Simulation summary

formula  symmetry  case  measured  theory  remark  result
FeNi5Ga2  I4/mmm  (100) surface, 7.3 Å film  -  DFT (r2SCAN)  -  work function Φ 4.65 eV
Sc2SnN  -  (11-20) film, about 10 Å thick (on the ordered crystal's own axes)  -  DFT-PBEsol  -  density of states within about 0.2 eV of the Fermi energy 0.494 states/eV per atom
In2GaP2As  I-4m2  (100) surface, 4.1 Å film  -  DFT (r2SCAN)  -  calculated minimum direct band gap 1.523 eV
tetragonal CsMg4SbBi2  P4/mmm  Bi_i^0 defect, supercell of 32 atoms  -  DFT-PBEsol  doubtful  M_tot per cell 0.157 μB; maximum local spin moment 0.010 μB
cubic Cu3Ba4O6Se  Im-3m  Se_Cu^0 defect, supercell of 28 atoms  -  vdW-DF3-opt2  -  density of states within about 0.4 eV of the Fermi energy 0.182 states/eV per atom
rhombohedral ordered ZnSe0.5Te0.5  R3m  Te_Zn^0 defect (next to 1 Se and 3 Te), supercell of 28 atoms  undoped ZnSe0.5Te0.5 (alloy, F-43m): band gap 2.12 eV  DD-RSH-CAM  -  calculated widest band gap in the vicinity of the Fermi level 1.550 eV; calculated HOMO-LUMO energy gap ΔEHL 1.550 eV
NaCuC2  P4/mmm  -  -  MACE-MPA-0 (machine-learned potential)  -  volume 17.7 A^3/atom
cubic In2Sc6N  Fm-3m  In_i^0 defect, 36-atom cell, chemical potentials of the pure elements  -  DFT (r2SCAN)  -  formation energy E_f 2.86 eV
Pd3RhNi4As2P2  I4mm  -  -  PET-OMat-S (machine-learned potential)  -  volume 13.4 A^3/atom
CoEuO3 perovskite  -  (100) facet, 10.6 Å thin film  -  DFT-PBEsol  doubtful  net spin moment 0.98 Bohr magnetons per atom
hexagonal Pd3V  P63/mmc  In_Pd defect, substituted fraction x = 1/18  -  DFT-PBEsol  -  density of states within about 0.4 eV of the Fermi energy 0.969 states/eV per atom; spin polarisation near the Fermi level 48.24 %; M_tot per cell 7.322 μB; maximum local spin moment 1.199 μB
chalcopyrite silver aluminum sulfide  -  Mo_Al defect, substituted fraction x = 1/10  undoped AgAlS2 (chalcopyrite, I-42d): band gap 3.13 eV  hybrid DFT (HSE06)  -  calculated widest band gap in the vicinity of the Fermi level 1.619 eV; calculated HOMO-LUMO energy gap ΔEHL 1.619 eV; M_tot per cell 1 μB; maximum local spin moment 0.674 μB
In3S4  P-1  neutral S vacancy (4-fold site), 35-atom cell  -  DFT (r2SCAN)  -  density of states within about 0.4 eV of the Fermi energy 0.148 states/eV per atom
Pt2GeSn  Pmmn  (100) surface, 11.9 Å film  -  optB88-vdW  doubtful  density of states within about 0.2 eV of the Fermi energy 0.432 states/eV per atom
monoclinic UCaBa2O6  P21/c  V_U^0 defect, supercell of 40 atoms  -  DD-r²SCANH  -  calculated HOMO-LUMO energy gap ΔEHL 3.801 eV; M_tot per cell 6 μB; maximum local spin moment 0.962 μB
VZnAgO4  -  film, in (100) orientation,, thickness ~8 Å, S replacing the outermost O atoms  -  hybrid DFT (HSE06)  -  EA 4.47 eV
monoclinic Zn2Mg7Ca3  C2/m  H_i^0 defect, supercell of 36 atoms  -  BEEF-vdW  doubtful: the cell, or its vacuum, may be too small for this result  density of states within about 0.4 eV of the Fermi energy 0.567 states/eV per atom
rhombohedral Bi2AuSb  R-3m  (10-10) facet, 6.2 Å thin film  -  DFT-PBEsol  -  work function Φ 4.38 eV
trigonal Nb4Pb2Sr3O15  P3m1  -  -  hybrid DFT (HSE06)  -  theoretical density 6.676 g/cc; mean distance to the closest neighbouring atom 2.040 angstrom; lattice constant a 5.669 angstrom; length of lattice vector c 11.52 angstrom; average distance from Sr to its 12 nearest neighbors 2.840 angstrom
orthorhombic AlGa2Ru3  Cmmm  (010) facet, 6.3 Å thin film  -  BLYP  -  density of states within about 0.2 eV of the Fermi energy 1.004 states/eV per atom
hexagonal GaV4GeC2  P-6m2  (11-20) facet, 7.3 Å thin film  -  hybrid DFT (HSE06)  -  density of states within about 0.2 eV of the Fermi energy 0.466 states/eV per atom
tetragonal Ga3Pd4Y2Ge  P-4m2  Y_Pd^0 defect (site 1 of 3), supercell of 30 atoms  -  DFT-PBEsol  -  density of states within about 0.4 eV of the Fermi energy 0.488 states/eV per atom
beta-indium monoselenide  -  Ir_Se defect, substituted fraction x = 1/16  -  mBEEF  doubtful  M_tot per cell 0.984 μB
tetragonal Cu2Ni3Co2  I4mm  (100) facet, 3.7 Å thin film  -  DFT-PBEsol  -  mean distance to the closest neighbouring atom 2.335 angstrom; film thickness (nucleus to nucleus) 2.430 angstrom; minimum atomic pair distance r_min 2.121 angstrom
hexagonal Al7Cu2Ag5  P-6m2  -  -  DFT (r2SCAN)  -  density of states within about 0.4 eV of the Fermi energy 0.245 states/eV per atom
monoclinic ordered Sc2S0.5Te2.5  C2/m  (100) facet, 8.4 Å thin film  -  r²SCAN+SOC  -  work function Φ 4.87 eV
trigonal AlW2  P-3m1  (11-20) facet, 8.9 Å thin film  -  DFT-PBEsol  -  density of states within about 0.2 eV of the Fermi energy 0.718 states/eV per atom
monoclinic Mo2W3S5Se5  Cm  atomically thin sheet, 2L  -  HSE06+D3(BJ)  -  me* 0.37 m_e
chalcopyrite magnesium germanium arsenide  -  Co_Ge defect, substituted fraction x = 1/10  -  r²SCAN+rVV10  -  energy of substitution 1.75 eV
rhombohedral Rh4Ir  R-3m  (10-11) facet, 9.3 Å thin film  -  DFT (r2SCAN)  -  density of states within about 0.2 eV of the Fermi energy 1.331 states/eV per atom
tetragonal Mo5Ta4Ti  P4/mmm  -  -  EAM (force field)  -  K0 210 GPa
WVO4  P-421m  (001) surface, 11.1 Å film  -  HISS  doubtful  EA 5.38 eV